Computed values

Compound, Space group, System, Theory, Remark, Result
gas-phase ligand exchange via proton transfer MoCl4 + HN(CH3)2 → Mo(N(CH3)2)Cl3 + HCl, -, -, ωB97X-D3(BJ), -, "length of the reacting Mo–Cl bond in the first reactant 2.22 Å; Mayer bond order (MBO) of the reactive Mo–Cl bond in the first reactant 1.12; Hirshfeld partial charge on the Mo atom of the first reactant 0.61 e; bond distance d(H–N) (reactant 2, reacting bond) 1.01 Å; second-reactant Mayer bond order for the H–N bond that undergoes reaction 0.98"
"Si-site vacancy near SiO2 on Si(001), model #3", -, "d = 4.8 Å into Si from interface 2, 4 bonded Si neighbours", HSE06, one site in one model, "net spin magnetic moment in charge state +2 0.00 μ_B; d(Si–Si), shortest across the vacancy in the +2 charge state 2.78 Å"
HfZrO4 (hafnium zirconate), "Pc, #7", "La atom occupying a Hf lattice site (LaHf), polar orthorhombic phase, Hf and Zr in alternate (001) planes, charge +2, spin 3/2, about C1 symmetry, nucleus: Hf with 7 O at 2.01 to 2.20 Å, 2.19 Å from the atom with the most spin", DD-PBE0 on HSE06 geometries, "a lower, rearranged state exists; the defect's images may have set the spin's place", site spin magnetisation (Voronoi-cell integration) -0.023 electrons
amorphous Al2O3 with 7.2 OH/nm², -, "reaction O-[C4H12NSi]* + AlMe2(OiPr) → O-AlMe(OiPr)* + [C4H12NSi]Me (AlMe2(OiPr) = isopropoxodimethylaluminium) at a full inhibitor layer of bis(dimethylamino)dimethylsilane (bound by SiMe2(NMe2)2 + H* → SiC4H12N* + C2H7N; 1.8 per nm²), less one molecule per cell,, A = 1.11 nm², P = 10 Pa", transition-state theory on rev-vdW-DF2//r²SCAN+rVV10, "not checked against measurements; from a constrained structure, not a true saddle; one patch of a glass that a learned potential made; other bonds change too; the slab has a lower form; with estimated vibrations", "log10 of the net turnover frequency in s⁻¹ at 150 °C, neglecting competing reactions -7.6; log10 of the net turnover frequency in s⁻¹ at 250 °C, neglecting competing reactions -3.7; log10 of the net turnover frequency in s⁻¹ at 350 °C, neglecting competing reactions -1.2"
the gas-phase protolysis Rh(CH2CHCHCH2)Cp + N2H4 → Rh(CH2CHCHCH2)(NH2NH) + CpH, -, -, ωB97M-V//ωB97X-D3(BJ), -, Eckart tunneling correction factor for the highest transition state at 100 °C 1.1; Eckart tunneling correction factor for the highest transition state at 200 °C 1.1; Eckart tunneling correction factor for the highest transition state at 300 °C 1; Eckart tunneling correction factor for the highest transition state at 400 °C 0.99
a free-standing (011) film of 8 cation layers cut from non-polar orthorhombic (Pbcn) ZrO2, -, "indexed on a 5.0 × 5.6 × 5.2 Å cell, with 2 H2O taken up on each face per 38 Å² cell", r²SCAN+rVV10, not checked against measurements; the Pbcn crystal isn't quite a minimum; it may have no barrier to the lower form; only metastable, in-plane polar displacement of cations relative to anions at the film centre (magnitude) 0.059 Å; out-of-plane cation–anion polar displacement magnitude δ_⊥ at the film center 0.000 Å
wet chemical oxidation of the Ge-Si bond in SiGe (cluster model Ge(SiH3)(OH)2-SiH3) by aqueous H2O2, -, "1 M etchant, +4 explicit H2O, multi-step oxidation", PBE0-D3(BJ)/SMD//B3LYP-D4, this method missed its lab check; ωB97M-V's barriers for Ge and SiGe are far above those from measured etch rates, "overall free-energy barrier ΔG‡ (25 °C, largest climb from the reactants or any earlier minimum) 80.3 kJ/mol; log10 of the Eyring rate constant per bond (s⁻¹) at 25 °C and 1 M etchant -1.3"
gas-phase reaction Al(CH3)3 + SiH(NH2)3 → AlH(CH3)2 + Si(CH3)(NH2)3, -, second reactant: a molecular model of a hydride on nitride; surface modeled: silicon nitride, transition-state theory with Eckart tunneling on PW6B95-D3(BJ)//ωB97X-D3(BJ), "not checked against measurements; the pair has a much lower bound form, so the molecule may stay on the site instead; another of the model's groups binds in the highest saddle, which may lie too low", "log10 k at 100 °C (high-pressure limit, k in cm³ molecule⁻¹ s⁻¹) -21.0; log10 k at 200 °C (high-pressure limit, k in cm³ molecule⁻¹ s⁻¹) -20.0; log10 k at 300 °C (high-pressure limit, k in cm³ molecule⁻¹ s⁻¹) -19.3; log10 k at 400 °C (high-pressure limit, k in cm³ molecule⁻¹ s⁻¹) -18.8"